First-principles data

We ran GGA-PBEsol on rhombohedral Sn3GeTe4 (R3m) and found that its energy of mixing from GeTe and SnTe in the R3m structure is 17.88 meV/atom.